According to r²SCAN, Ta2Ru6B in Fm-3m has a states at the Fermi level per eV per atom of its element (Ta 5d) of 0.21, a states at the Fermi level per eV per atom of its element (Ru 4d) of 0.78 and a states at the Fermi level per eV per atom of its element (B 2p) of 0.10.
At the r²SCAN level, orthorhombic FeNi₁₄Zn in Amm2 shows a states at the Fermi level per eV per atom of its element (Fe 3d) of 0.68, a states at the Fermi level per eV per atom of its element (Ni 3d) of 1.04 and a states at the Fermi level per eV per atom of its element (Zn 3d) of 0.016.
According to r²SCAN, orthorhombic Ba₃In₈Ge₃ in Immm has a states at the Fermi level per eV per atom of its element (Ba 5d) of 0.41, a states at the Fermi level per eV per atom of its element (In 5s) of 0.060, a states at the Fermi level per eV per atom of its element (In 5p) of 0.30, a states at the Fermi level per eV per atom of its element (Ge 4s) of 0.073 and a states at the Fermi level per eV per atom of its element (Ge 4p) of 0.43.
At the r²SCAN level, orthorhombic Rh₅Al₂As in Pbam shows a states at the Fermi level per eV per atom of its element (Rh 4d) of 1.00, a states at the Fermi level per eV per atom of its element (Al 3p) of 0.065, a states at the Fermi level per eV per atom of its element (As 4s) of 0.025 and a states at the Fermi level per eV per atom of its element (As 4p) of 0.15.